DFT results

gallium arsenide (GaAs), arsenic antisite on the gallium site paired with silicon at the gallium position
functional: r2SCAN
charge-state transition level (3+/2+) referenced to the VBM: -0.11 eV
charge-state transition level (2+/+) referenced to the VBM: 0.28 eV

potassium metaphosphate (KPO3) in P2_1/c, native potassium interstitial
functional: DD-RSH-CAM
remark: further charges may be stable
charge-state transition level (+/0) referenced to the VBM: 8.84 eV
charge-state transition level (+/0) under the CBM: 1.54 eV

Ge4SeS3 in P-1, Nd on Ge's site, site 2i at 0.38 0.25 0.88
functional: HSE06
remark: further charges may be stable; 4f levels left out
charge-state transition level (+/0) referenced to the VBM: 1.63 eV
charge-state transition level (+/0) under the CBM: 0.01 eV

Ba3ZnPtO6 in R-3c, zinc vacancy defect
functional: r2SCAN with HSE06 band edges
remark: further charges may be stable
number of singly occupied orbitals in the 0 charge state: 2
number of singly occupied orbitals in the -1 charge state: 1
number of singly occupied orbitals in the -2 charge state: 0.00

HfZrO4 in Pc, La on Hf's site next to Sr on Hf's site, an ordered alloy
functional: HSE06
remark: the host may rearrange around La_Hf–Sr_Hf(+1); the host may rearrange around Sr_Hf(+1)
complex binding energy ((La_Hf–Sr_Hf)[+] from La_Hf[0] + Sr_Hf[+], positive = bound): 0.18 eV

nickel chromite (NiCr2O4) in Ima2
functional: r2SCAN+U
d_NN(Cr–O): 1.97 Å
d_NN(Ni–O): 1.97 Å

CdGa2SnAs4(110) surface in I-42m, outermost layer half a plane of Ga2As2, subsurface CdSnAs2, from the bulk band edges
functional: r2SCAN+rVV10
electron affinity χ: 4.3 eV

kermesite (antimony oxysulfide), interstitial hydrogen
functional: HSE06
charge-state transition level (+/0) referenced to the VBM: 1.94 eV
charge-state transition level (+/0) under the CBM: 0.01 eV

full-Heusler Co2TiSn(111) surface, outermost layer Co, subsurface Sn
functional: r2SCAN
electron work function: 3.6 eV

monoclinic hafnium oxide, silicon at the hafnium position paired with interstitial fluorine
functional: r2SCAN
remark: Si_Hf–F_i(+2) can rearrange into a lower defect; Si_Hf–F_i can rearrange into a lower defect; the host may rearrange around Si_Hf–F_i(+2); F_i(+1) can rearrange into a lower defect; F_i can rearrange into a lower defect
complex binding energy ((Si_Hf–F_i)[2+] from Si_Hf[+] + F_i[+], positive = bound): 0.27 eV

β-silicon nitride, aluminum at the silicon position paired with hafnium at the silicon position
functional: HSE06
charge-state transition level (0/−) referenced to the VBM: 0.70 eV
charge-state transition level (0/−) under the CBM: 5.07 eV

CuHg2BS4 in I-4, magnesium at the copper position, optimal growth conditions for forming the defect
functional: r2SCAN with HSE06 band edges
remark: further charges may be stable
defect formation enthalpy with the Fermi energy at midgap: 0.37 eV

Co5B2P in I4/mcm, neutral P vacancy, P-rich
functional: r2SCAN
formation enthalpy: 2.4 eV

MgBeSn2P4 in I-4, lithium at the magnesium position, optimal growth conditions for forming the defect
functional: r2SCAN with HSE06 band edges
defect formation enthalpy with the Fermi energy at midgap: 0.67 eV

YAB (YAB) in R32, magnesium at the aluminum position
functional: r2SCAN with HSE06 band edges
remark: further charges may be stable
number of singly occupied orbitals in the 0 charge state: 1
number of singly occupied orbitals in the -1 charge state: 0.00

AgCuInGaTe4 in I-4, magnesium at the indium position
functional: HSE06
charge-state transition level (0/−) referenced to the VBM: 0.03 eV
charge-state transition level (0/−) under the CBM: 1.08 eV

K3Na2SnP3 in Cmce, Sn vacancy
functional: r2SCAN+rVV10 with HSE06 band edges
remark: further charges may be stable
zero-phonon line energy E_ZPL for capture of an electron by the defect with charge +1: 0.97 eV
d_FC (electron capture, initial charge state +1): 0.52 eV
average phonon energy ⟨ħω⟩ for electron trapping at a defect of charge +1: 29 meV
lower bound on the Huang–Rhys factor S for electron capture in charge state +1: 18.1
classical activation energy for non-radiative electron capture by a centre of charge +1: 0.10 eV
luminescence peak if a centre of charge +1 captures an electron radiatively: 0.45 eV

zinc tetracyanoplatinate (ZnPt(CN)4) in P4_2/mcm, (111) face, outermost layer half a plane of Pt, subsurface ZnCN, from the bulk band edges
functional: r2SCAN
electron affinity χ: 3.5 eV

Ruddlesden-Popper barium orthostannate, potassium at the barium position
functional: r2SCAN with HSE06 band edges
remark: further charges may be stable
charge-state transition level (0/−) referenced to the VBM: 0.88 eV
charge-state transition level (0/−) under the CBM: 3.49 eV

boron subphosphide (B6P) in R-3m, arsenic at the phosphorus position, optimal growth conditions for forming the defect
functional: r2SCAN with HSE06 band edges
defect formation enthalpy with the Fermi energy at midgap: 0.10 eV

BaPdSb in P-6m2, (10-10) surface, ending in half a plane of Ba over Pd
functional: r2SCAN+rVV10
electron work function: 2.3 eV

Zn0.5Fe0.5V2O4 in I4_1/a, random alloy
functional: r2SCAN+U
mixing enthalpy: 2.5 meV/atom
enthalpic interaction parameter: 0.071 eV per shared site
mass density: 5.00 g/cm3
volume expansion relative to Vegard's rule: 0.1 %

β-beryllium oxide(001) surface, outermost layer BeO, subsurface BeO, from the bulk band edges
functional: r2SCAN
electron affinity χ: -0.6 eV
experiment: BeO (P63mc): electron affinity 1.5 eV

Mg4ZrN4 in P-1, cerium at the zirconium position
functional: r2SCAN with HSE06 band edges
300 K emission peak width (FWHM) for capture of a CBM electron by the +1 charge state: 0.44 eV

trigonal GST, neutral germanium vacancy defect, Ge-rich conditions
functional: r2SCAN+rVV10
formation enthalpy: 0.5 eV

ternary skutterudite Rh2Ge3Se3(01-12) surface, outermost layer half a plane of Rh4Ge2Se2, subsurface 2 Se
functional: r2SCAN
unoccupied surface-state position below the conduction band edge: 0.45 eV
average surface stress (f_xx + f_yy)/2 (positive in tension): 0.1 N/m

Bi3(TeO6)(BO3) in P6_3, boron vacancy defect
functional: r2SCAN with HSE06 band edges
number of singly occupied orbitals in the +2 charge state: 1
number of singly occupied orbitals in the +1 charge state: 0.00
number of singly occupied orbitals in the -1 charge state: 0.00
number of singly occupied orbitals in the -3 charge state: 0.00

wurtzite-stannite copper cadmium germanium sulfide, germanium antisite on the copper site
functional: HSE06
remark: further charges may be stable
charge-state transition level (+/0) referenced to the VBM: 1.65 eV
charge-state transition level (+/0) under the CBM: 0.02 eV

Mg2TeSe in P3m1, native selenium interstitial
functional: r2SCAN+rVV10 with HSE06 band edges
charge-state transition level (+/0) referenced to the VBM: 0.52 eV
charge-state transition level (+/0) under the CBM: 2.15 eV
charge-state transition level (0/2−) referenced to the VBM: 1.57 eV
charge-state transition level (0/2−) under the CBM: 1.10 eV

C30H26Cu3N4O10(11-1) surface in P-1, outermost layer H (out of C2H2), subsurface COH3 (out of C2O3H4), H, CO2H (out of C2O3H4), 2 C, O, CuH, H, C2H (out of C2H2) and C3NH, from the bulk band edges
functional: HSE06
electron affinity χ: 3.1 eV

Sr2YTaO6 in P21/c, (001) surface, ending in O over 2 Sr, from the bulk band edges
functional: r2SCAN
electron affinity χ: 0.1 eV

Be2TeS in I-42d, interstitial hydrogen, optimal growth conditions for forming the defect
functional: r2SCAN with HSE06 band edges
defect formation enthalpy with the Fermi energy at midgap: 2.15 eV